Computed values

According to DFT-PBEsol, tetragonal Nb5Ge3 has a theoretical density of 8.68 g/cm3, an energy relative to competing phases of -33 meV/atom and a N(E_F) of 0.47 per eV per atom. Measurements on it find a density of 8.55 g/cm³ (W5Si3 type, X-ray density).
At the DFT-r2SCAN level, Li2CoN [P2_1/c] shows a theoretical density of 3.33 g/cm3, an energy relative to competing phases of 7 meV/atom and a cohesive energy of 3.54 eV atom⁻¹.
According to DFT-r2SCAN, Al31VTe18S30 [P1] has a theoretical density of 3.26 g/cm3, an energy relative to competing phases of 21 meV/atom and a cohesive energy of 4.05 eV atom⁻¹.
At the r2SCAN-L level, MgPt [P4/mmm] shows a theoretical density of 11.64 g/cm3 and a N(E_F) of 0.21 per eV per atom.
At the r2SCAN+rVV10 level, Li2MgSnSe4 [P2_12_12_1] shows a theoretical density of 3.76 g/cm3, an energy relative to competing phases of 43 meV/atom and a cohesive energy of 3.46 eV atom⁻¹. Experiment gives Li2MgSnSe4 (orthorhombic) a density of 3.867 g/cm³ (calculated from X-ray cell).
According to DFT-r2SCAN, Ag4Ru4O13 [R-3m] has a theoretical density of 6.70 g/cm3, an energy relative to competing phases of 49 meV/atom, a cohesive energy of 4.22 eV atom⁻¹ and a N(E_F) of 0.25 per eV per atom.
According to DFT-r2SCAN, Tb3Co2Ge3 [Cmcm] has a theoretical density of 8.79 g/cm3, an energy relative to competing phases of 11 meV/atom and a N(E_F) of 0.32 per eV per atom.
At the r2SCAN+rVV10 level, Ge2SeS [R3m] shows a theoretical density of 4.90 g/cm3, an energy relative to competing phases of 81 meV/atom and a cohesive energy of 3.66 eV atom⁻¹.